Calculated properties

When O-vacancy defect near the interface of an amorphous HfO2 film on amorphous In3GaZn2O8 (5.5 Å into the amorphous In3GaZn2O8 from interface 2, at a site bonded to 1 Ga + 1 In + 1 Zn) is calculated with TASK (remark: one site in one model; the glass itself may hold the carrier; a nearby site is lower; a lower state of another sort isn't counted; not converged with the cell's size; a lower structure may be missing; the same calculation in HSE06 missed its lab check), the transition level above valence band of amorphous In3GaZn2O8 (+2/0) is 1.81 eV.

When oxygen-vacancy–nitrogen complex near the interface of an amorphous Al2O3 film on amorphous In3GaZn2O8 (0.4 Å into the amorphous In3GaZn2O8 from interface 1) is calculated with HISS (remark: one site in one model; the passivant doesn't stay bonded at the defect; the same calculation in HSE06 missed its lab check), the transition level above valence band of amorphous In3GaZn2O8 (+2/+1) is 1.27 eV.